First-principles data

At the DFT-PBE level, Rb2LiYF6 (Fm-3m) shows a net magnetization of 0.00 μB per atom. At the DFT-PBE level, Re2H (P-3m1) shows a net magnetization of 0.00 μB per atom. According to DFT-r2SCAN, Na2SrCdSb2 (Pmc21) has a net magnetization of 0.00 μB per atom. At the r2SCAN+rVV10 level, CsMo2FeAs3 (P21/m) (remark: the magnetic order is undecided) shows a net magnetization of 0.00 μB per atom. According to DFT-r2SCAN, TiNbFe3Al (P63mc) has a net magnetization of 0.69 μB per atom. At the DFT-r2SCAN level, KCuMnTe2 (P4/nmm) shows a net magnetization of 0.00 μB per atom. At the DFT-r2SCAN level, KF (Pm-3m) shows a net magnetization of 0.00 μB per atom. At the DFT-r2SCAN level, TiFe2B2 (Pmm2) (remark: the magnetic order is undecided) shows a net magnetization of 1.04 μB per atom. At the r2SCAN+rVV10 level, Tl2Ag2HfSe4 (P42/mcm) shows a net magnetization of 0.00 μB per atom. At the r2SCAN+U level, K2Fe4O7 (P-31m) shows a net magnetization of 0.00 μB per atom. According to DFT-r2SCAN, TlF3 (Pm-3m) has a net magnetization of 0.00 μB per atom. According to r2SCAN+U, Mn3(PO4)2 (R-3m) has a net magnetization of 0.00 μB per atom. According to DFT-r2SCAN, Li3OsO4 (C2/c) has a net magnetization of 0.00 μB per atom. According to r2SCAN+rVV10, CrS (R-3) has a net magnetization of 0.00 μB per atom. At the r2SCAN+D4 level, cinnabar (HgS) (P3121) shows a net magnetization of 0.00 μB per atom. At the DFT-PBE level, PrNi2Si2 (I4/mmm) (remark: 4f moments left out) shows a net magnetization of 0.00 μB per atom. At the r2SCAN+U level, K2Ni2(SeO3)3 (R3m) shows a net magnetization of 0.00 μB per atom. At the DFT-r2SCAN level, CsRaBiThO6 (F-43m) shows a net magnetization of 0.00 μB per atom. At the r2SCAN+rVV10 level, Zr2OsTe2 (P63/mmc) shows a net magnetization of 0.00 μB per atom. According to r2SCAN+U, Ba2ScWO6 (R-3m) has a net magnetization of 0.00 μB per atom. According to DFT-r2SCAN, monoclinic ScOF has a net magnetization of 0.00 μB per atom. At the DFT-r2SCAN level, Ti3Cu4 (I4/mmm) (remark: the magnetic order is undecided) shows a net magnetization of 0.00 μB per atom. At the DFT-r2SCAN level, NbPd2 (Immm) shows a net magnetization of 0.00 μB per atom. At the r2SCAN+U+rVV10 level, Mn2Cl5 (C2/c) (remark: the magnetic order is undecided) shows a net magnetization of 1.29 μB per atom.